{"formula": "reaction MoI4(g) + 4/3 BH3(g) → Mo(s) + 4/3 BI3(g) + 2 H2(g)", "xc": "r2SCAN+rVV10//rev-vdW-DF2", "remark": "this method missed its lab check, putting depositions too far uphill", "ZPE-uncorrected reaction energy (electronic energies only) [eV]": -0.88, "Gibbs free energy of reaction at 200 °C and 1 bar partial pressure of each gas [eV]": -1.36, "Gibbs free energy of reaction at 300 °C and 1 bar partial pressure of each gas [eV]": -1.43, "Gibbs free energy of reaction at 400 °C and 1 bar partial pressure of each gas [eV]": -1.50}